{"compound": "HfSTe", "space_group": "P3m1, no. 156", "system": "free-standing 2D crystal, layer count 2", "method": "PBE+D3(BJ)", "cleavage energy Ecl [J/m2]": 0.5}
{"compound": "ordered In₀.₅Ga₀.₅O", "space_group": "R3m, no. 160", "system": "free-standing 2D crystal, layer count 4", "method": "DFT-LDA", "cleavage energy Ecl [J/m2]": 0.4}
{"compound": "InGaSeTe", "space_group": "R3m", "system": "sheet, 2 layers", "method": "PET-OMAD-S+D3(BJ) (machine-learned potential)", "cleavage energy Ecl [J/m2]": 0.5}
{"compound": "PbBr2", "space_group": "P63mc", "system": "sheet, 1 layer", "method": "DFT-LDA", "cleavage energy Ecl [J/m2]": 0.1}
{"compound": "ordered MoSe₁.₂₅S₀.₇₅", "space_group": "Cm, no. 8", "system": "free-standing 2D crystal, layer count 2", "method": "rev-vdW-DF2", "cleavage energy Ecl [J/m2]": 0.4}
{"compound": "In₆Se₅S", "space_group": "Cm, no. 8", "system": "free-standing 2D crystal, layer count 1", "method": "MACE-MPA-0+D3(BJ) (machine-learned potential)", "cleavage energy Ecl [J/m2]": 0.3}
{"compound": "Zr₂TiS₃Se₃", "space_group": "R3, no. 146", "system": "free-standing 2D crystal, layer count 1", "method": "PBE+D3(BJ)", "cleavage energy Ecl [J/m2]": 0.5}
{"compound": "SnCuO₂", "space_group": "P4mm, no. 99", "system": "free-standing 2D crystal, layer count 2", "method": "DFT-LDA", "cleavage energy Ecl [J/m2]": 0.2}